TiSi(001)/Si(111) junction with Pt replacing Ti at the interface, 1.95×10¹⁴ per cm² by r²SCAN (remark: another sort of site lies lower; an idealized interface; this method failed its lab check) => n-type Schottky barrier height 0.63 eV, φ_B,p 0.14 eV
SnP3/SiGe (110) interface by r2SCAN with HSE06 band edges (remark: this method failed its lab check) => Schottky barrier height for electrons 0.55 eV, Schottky barrier height for holes 0.49 eV
film of CuSe2 (010) on cubic ZnS (100) by r2SCAN+rVV10 with HSE06 band edges (remark: this method failed a lab check: a barrier's change between two metals on one substrate) => Schottky barrier height for electrons 2.87 eV, Schottky barrier height for holes 0.54 eV
film of Sm0.6Al0.4O1.5 on 4H-SiC by r2SCAN with hybrid band edges (remark: a learned potential made the glass; this method failed a lab check: barrier for electrons; 4f levels left out) => conduction band step from 4H-SiC to Sm0.6Al0.4O1.5 0.551 eV
film of RuO2 (110) on hexagonal BN (0001) by r2SCAN+rVV10 with HSE06 band edges (remark: this method failed a lab check: a barrier's change between two metals on one substrate) => Schottky barrier height for electrons 4.64 eV, Schottky barrier height for holes 0.88 eV
film of La0.7Ba0.3O1.35 on Si by r2SCAN with hybrid band edges (remark: a learned potential made the glass; this method failed its lab check) => conduction band step from Si to La0.7Ba0.3O1.35 1.334 eV, valence band step from La0.7Ba0.3O1.35 to Si 2.207 eV
Al3Sc(111) on AlN(11−20) (wurtzite structure) by r2SCAN+rVV10 with HSE06 band edges => Schottky barrier height for electrons 2.41 eV
PdSi/BeTe (001) interface by r2SCAN with HSE06 band edges (remark: this method failed a lab check: a barrier's change between two contacts on one III–V crystal; this method failed a lab check: a barrier's change between two nitrides or other such compounds on Si or Ge) => Schottky barrier height for electrons 2.00 eV, Schottky barrier height for holes 0.41 eV
Ir (111)/CaF2 (111) by r2SCAN+rVV10 with HSE06 band edges => Schottky barrier height for electrons 4.47 eV
ScNi2 on α-Ga2O3(0001) by r2SCAN with HSE06 band edges (remark: this method failed its lab check) => Schottky barrier height for electrons -0.21 eV, Schottky barrier height for holes 4.83 eV
HfNi2Ga/GaAs (110) interface by r2SCAN with HSE06 band edges (remark: this method failed its lab check) => Schottky barrier height for electrons 0.48 eV, Schottky barrier height for holes 0.74 eV
film of Zr (10-11) on HfSiO4 (100) by r2SCAN+rVV10 with HSE06 band edges (remark: this method failed a lab check: a barrier's change between two metals on one substrate) => Schottky barrier height for electrons 1.84 eV, Schottky barrier height for holes 5.45 eV
Ho on 3C-SiC(001) by r2SCAN with HSE06 band edges (remark: this method failed its lab check; 4f levels left out) => Schottky barrier height for electrons 0.35 eV, Schottky barrier height for holes 1.87 eV
ML h-BN in contact with graphite by r2SCAN+rVV10 with HSE06 band edges => Schottky barrier height for electrons 3.444 eV, Schottky barrier height for holes 2.177 eV
VNi3/Si (110) interface by r2SCAN with HSE06 band edges (remark: this method failed its lab check) => Schottky barrier height for electrons 0.60 eV, Schottky barrier height for holes 0.52 eV
film of Nb0.9Sm0.1O1.75N0.44 on ML WSe2 by r2SCAN with hybrid band edges (remark: a learned potential made the glass; this method failed its lab check; 4f levels left out) => conduction band step from WSe2 to Nb0.9Sm0.1O1.75N0.44 -0.535 eV, valence band step from Nb0.9Sm0.1O1.75N0.44 to WSe2 2.703 eV
Ta3Au on SiGe(110) by r2SCAN with HSE06 band edges (remark: this method failed its lab check) => Schottky barrier height for electrons 0.62 eV, Schottky barrier height for holes 0.42 eV
TaGe2 on Cd2SeTe(110) by r2SCAN with HSE06 band edges (remark: this method failed a lab check: a barrier's change between two contacts on one III–V crystal; this method failed a lab check: a barrier's change between two nitrides or other such compounds on Si or Ge) => Schottky barrier height for electrons 0.06 eV, Schottky barrier height for holes 1.04 eV
TiNi3/F-terminated diamond (111) interface by r2SCAN with HSE06 band edges (remark: this method failed its lab check) => Schottky barrier height for electrons 1.35 eV, Schottky barrier height for holes 3.95 eV
Ag3In on AlN(10-10) by r2SCAN with HSE06 band edges (remark: this method failed its lab check) => Schottky barrier height for electrons 2.94 eV, Schottky barrier height for holes 2.67 eV
Zn/InGaP2 (110) interface by r2SCAN with HSE06 band edges (remark: this method failed a lab check: a barrier's change between two contacts on one III–V crystal; this method failed a lab check: a barrier's change between two nitrides or other such compounds on Si or Ge) => Schottky barrier height for electrons 1.02 eV, Schottky barrier height for holes 0.71 eV
CoAs/GaN (000-1) interface by r2SCAN with HSE06 band edges (remark: this method failed its lab check) => Schottky barrier height for electrons 1.08 eV, Schottky barrier height for holes 2.07 eV
Fm-3m CoSi2(111) on C2/c Y2SiO5(20-1) by r2SCAN+rVV10 with HSE06 band edges (remark: this method failed a lab check: a barrier's change between two metals on one substrate) => Schottky barrier height for electrons 2.23 eV, Schottky barrier height for holes 4.33 eV
ZrGa/Ge (110) interface by r2SCAN with HSE06 band edges (remark: this method failed its lab check) => Schottky barrier height for electrons 0.59 eV, Schottky barrier height for holes 0.07 eV